Calculated properties

r2SCAN+rVV10 gives a FeTi$_{4}$(100) slab [I4/m, #87] (thickness t = 7.1 Å) a workfunction of 3.60 eV. HISS gives a sheet of BaBi$_{2}$F$_{12}$ [P-1, #2] (1 ML) an E$_{vac}$ − E$_{VBM}$ of 13.23 eV. r2SCAN+SOC predicts that zirconium substituting for lanthanum (6-fold site) in Al$_{2}$La$_{3}$ [P4/mbm, #127] (1 of 18 replaced) (remark: doubtful: it includes the strain energy of another functional's geometry) has a ΔE$_{sub}$ of 0.71 eV. HSE06 predicts that Lu$_{2}$Sn$_{2}$O$_{7}$ (lutetium stannate) [Fd-3m, #227] has a median optical transition energy of 10.79 eV. PBEsol gives a NbW$_{2}$(100) slab [Cmmm, #65] (thickness t = 6.4 Å) a workfunction of 4.18 eV. r²SCAN predicts that phosphorus substituting for selenium in Cu$_{3}$NbS$_{3}$Se [R3m, #160] (1 of 4 replaced) has a lattice constant a of 7.859 Å, a cell length c of 9.443 Å, an average distance from the impurity site to the 4 nearest atoms of 2.332 Å and an atomic volume change ΔΩ/Ω$_{0}$ of -0.288 %. MACE-MPA-0+D3(BJ) (machine-learned potential) gives Ga5NPAs3 [Imm2] an incompressibility of 81 GPa. HSE06 gives InLaRu [P-62m, #189] (remark: doubtful: it includes the strain energy of another functional's geometry) an E$_{f}$ of -0.39 eV/atom. PBEsol gives BGa$_{4}$InP$_{6}$ [Cm, #8] a volume per atom of 19.4 A^3/atom. PBEsol gives a neutral missing silver atom in AgAl$_{4}$CoNi$_{2}$ [P4/mmm, #123] (32-site supercell) (remark: doubtful) a total spin magnetic moment of the cell of 1.704 μB. PBEsol predicts that a CoTi$_{3}$Zn$_{2}$(110) slab [P4/mmm, #123] (thickness t = 8.5 Å) has a density of electronic states g(E) within roughly 0.2 eV on either side of the Fermi level of 1.099 states/eV per atom, a degree of spin polarisation around E$_{F}$ of 13.11 % and a max. atomic spin moment m$_{s}$ of 0.799 μB. rVV10 predicts that a sheet of MoSe$_{3}$TaTe [Cm, #8] (1 ML) has a cleavage energy E$_{cl}$ of 0.44 J/m^2.